Simulation summary

Crystal; Space group; System; Functional; Remark; Result
PtAg3CuAl3; P4mm; -; PET-OMat-S (machine-learned potential); -; lowest optical phonon at the zone centre (negative if imaginary) 47.70 cm⁻¹
CdO; P4₂/mnm; -; PET-MAD-S 1.6 (machine-learned potential); -; lowest optical phonon at the zone centre (negative if imaginary) 32.06 cm⁻¹
LaH₂; Fm3̄m; constrained to the LuH₂ lattice; PBEsol; -; lowest optical phonon at the zone centre (negative if imaginary) 1242 cm⁻¹
B1 GdN; -; biaxially strained by -1% in the (110) plane; PET-OMat-S (machine-learned potential); -; lowest optical phonon at the zone centre (negative if imaginary) 52.98 cm⁻¹
L12 MgAg₃; Pm3̄m; -; PBE; -; lowest optical phonon at the zone centre (negative if imaginary) 96.02 cm⁻¹
TeSe₃; P4/mmm; under uniaxial strain of +0.8% in the [001] direction; r2SCAN; -; lowest optical phonon at the zone centre (negative if imaginary) 62.61 cm⁻¹
LaV₂BiO₆; R32; -; PET-OMat-S (machine-learned potential); -; lowest optical phonon at the zone centre (negative if imaginary) -107.7 cm⁻¹
ordered BaZr₀.₅Ti₀.₅O₃; P4mm; biaxially strained by -1.5% in the (001) plane; PBEsol; -; "lowest optical phonon at the zone centre (negative if imaginary) 90.19 cm⁻¹; mean electronic relative permittivity 5.338; long-wavelength refractive index (mean over directions) 2.310; birefringence (extraordinary less ordinary index) -0.100"
MoSi2C3; P63mc; -; PET-OMat-S (machine-learned potential); -; lowest optical phonon at the zone centre (negative if imaginary) 63.39 cm⁻¹
ordered MnZr₀.₅Ti₀.₅O₃; R3; -; SevenNet-l3i5 (machine-learned potential); -; lowest optical phonon at the zone centre (negative if imaginary) 137.5 cm⁻¹
Mg3ZnSe4; Pm-3m; -; SevenNet-l3i5 (machine-learned potential); -; lowest optical phonon at the zone centre (negative if imaginary) -61.13 cm⁻¹
ordered Sn₀.₅GeSi₁.₅N₄; Pm; -; PET-MAD-S 1.6 (machine-learned potential); -; lowest optical phonon at the zone centre (negative if imaginary) 90.26 cm⁻¹
CuSeO₄; Cmcm; -; CHGNet 0.3.0 (machine-learned potential); -; lowest optical phonon at the zone centre (negative if imaginary) -37.70 cm⁻¹
GeTaCSn; P3m1; -; PET-OMAD-S (machine-learned potential); -; lowest optical phonon at the zone centre (negative if imaginary) 55.02 cm⁻¹
cubic perovskite PbSnO₃; -; -; PBE; -; lowest optical phonon at the zone centre (negative if imaginary) -130.1 cm⁻¹
3R-CaSi2; R-3m; -; PBE; -; lowest optical phonon at the zone centre (negative if imaginary) 165.3 cm⁻¹
MgHgNF; P3m1; -; SevenNet-0 (machine-learned potential); -; lowest optical phonon at the zone centre (negative if imaginary) -63.11 cm⁻¹
TaRe; Cmmm; -; PBEsol; -; lowest optical phonon at the zone centre (negative if imaginary) 139.7 cm⁻¹
HfSnSi2O8; I-4m2; -3.6% biaxial strain in the (001) plane; PBE; -; lowest optical phonon at the zone centre (negative if imaginary) 103.4 cm⁻¹
hcp Os; -; -; PET-MAD-S 1.6 (machine-learned potential); -; lowest optical phonon at the zone centre (negative if imaginary) 161.4 cm⁻¹
KB₃C₅; Amm2; -; SevenNet-l3i5 (machine-learned potential); -; lowest optical phonon at the zone centre (negative if imaginary) 70.19 cm⁻¹
MoSSe; P-6m2; -; GFN1-xTB (tight binding); doubtful: it relaxed to a cell whose proportions differ from the given one's by over 8%; lowest optical phonon at the zone centre (negative if imaginary) 19.44 cm⁻¹
Ta₃SeI₇; P6₃mc; -; PBE+D3(BJ); -; lowest optical phonon at the zone centre (negative if imaginary) 19.01 cm⁻¹
Mg2GeSiO6; R3; -; MACE-MPA-0 (machine-learned potential); -; lowest optical phonon at the zone centre (negative if imaginary) 227.9 cm⁻¹